Simulation summary

formula  space group  case  theory  remark  result
orthorhombic nickel trialuminide  Pnma  cementite structure with lattice parameters c < a < b, shear on the (110) plane in the [001] direction, remaining stresses relaxed to zero  DFT (PBEsol)  the same calculation in r2SCAN missed its lab check  τ_ideal (true shear stress, first peak) 8.28 GPa
amorphous phase of In-Ga-Zn-O with 1:4:1 cation stoichiometry  -  Ga atom (bonded to 4 O; 3.20 Å from the defect) at an O vacancy holding one H (charge +1; as H on metal; the missing O was bonded to 1 In and 2 Ga; nearest metals Ga at 2.1 Å, In at 2.5 Å, Ga at 2.6 Å, Ga at 3.2 Å and Ga at 3.4 Å)  DFT (r2SCAN)  not checked against measurements; a learned potential made the glass; without the cell's charged background, about 0.2 eV higher per unit of positive charge; with the core hole its sign may differ  initial-state contribution to the Ga 1s binding energy shift from the average over Ga atoms in the defect-free film 0.24 eV; Ga 1s BE shift (initial state only, same atom, defective minus pristine) 0.18 eV
gaseous HfOCl  -  name: chlorooxohafnium  binary-encounter-Bethe (BEB) theory on G0W0 levels//ωB97X-D3(BJ)  not checked against measurements  Maxwellian-averaged ionization rate coefficient at an electron temperature of 2 eV 5.1e-16 m³/s; Maxwellian-averaged ionization rate coefficient at an electron temperature of 3 eV 3.3e-15 m³/s; Maxwellian-averaged ionization rate coefficient at an electron temperature of 5 eV 1.8e-14 m³/s; Maxwellian-averaged ionization rate coefficient at an electron temperature of 10 eV 8.1e-14 m³/s
amorphous In-Ga oxide (In:Ga = 1:5)  -  Ga atom (bonded to 5 O; 2.47 Å from the defect) at interstitial H (charge +1; as a hydroxyl; nearest metals Ga at 2.3 Å, Ga at 2.5 Å, Ga at 2.5 Å, Ga at 2.7 Å and Ga at 3.2 Å)  DFT (r2SCAN)  such values missed their lab check; a learned potential made the glass; the sign means little, as η is near 1  NQCC C_Q for Ga-71 15.7 MHz; η (EFG) 0.96